Calculated properties

We ran r2SCAN meta-GGA on an O atom (bonded to 4 In; 2.89 Å from the defect) at an O vacancy holding one H (charge +1; as H on metal; the missing O was bonded to 2 In and 1 Zn; nearest metals In at 2.1 Å, In at 2.1 Å, Zn at 2.2 Å, In at 3.2 Å and Zn at 3.2 Å) in In-Ga-Zn oxide (amorphous, 5:1:3 metal atomic ratio) (remark: such values missed their lab check; a learned potential made the glass) and found that its ¹⁷O NMR quadrupolar coupling parameter C_Q is -2.57 MHz and its η (EFG) is 0.86.
We ran r2SCAN ΔSCF on r2SCAN+rVV10 geometries on a surface Si atom (bonded to 3 O, and to O of the adsorbate; 0.6 Å below the adsorbate-free surface's top heavy atom) beside adsorbed atomic O on SiO2(0001) (α-quartz, 9.7 geminal silanols/nm²) (adsorption density 0.70 nm⁻²) (remark: its lab check passed, but had no case like this; at best metastable, as a reacted form is lower; a bond of the surface opens) and found that its binding energy E_b of the silicon 2p3/2 level with respect to the vacuum level of the surface without adsorbates (calibrated to one measured line) is 108.38 eV, its ΔE_B(Si 2p3/2) relative to the substrate line is -0.30 eV, its Si 2p3/2 initial-state shift vs. the substrate line is -0.46 eV and its final-state (screening) contribution to the Si 2p3/2 binding energy shift from the substrate line is 0.16 eV.
We ran HSE06 at r2SCAN's lattice on the vacancy-H pair (V_Zr–H_i) in hafnium zirconium oxide HfZrO4 [Pc, monoclinic] (polar orthorhombic phase, Hf and Zr in alternate (001) planes, charge -1, C1 symmetry, local vibrational mode: the 2nd highest of 3, a bend or wag of H across its bond to O) and found that its harmonic wavenumber ν̃ is 1031 cm^-1.
When a Ti-for-Hf substitution (Ti_Hf) in hafnium oxide HfO2 [Pca21, orthorhombic] (net magnetization 0 μB (q = 0), 1 μB (q = -1)) is calculated with HSE06 hybrid DFT, the mass-weighted structural difference ΔQ = (Σ m_i ΔR_i²)^½ between charge states 0 and -1 is 1.89 amu^½ Å and the max. atomic displacement, 0/-1 is 0.16 Å.